DFT results

| Formula | Space group | System | Functional | Result |
|---|---|---|---|---|
| Ge2HfSiO6 | I4mm | at 6 GPa | PBEsol | a 5.354 Å; unit-cell edge length c 7.582 Å; D_calc 6.844 g/cm^3; mean nearest-neighbour distance 1.885 Å; average nearest-neighbor distance at the 5-coordinate Si site 1.765 Å |
| MnAs2O6 | P-31m | - | PBE | formation energy from the elements -1.28 eV atom⁻¹ |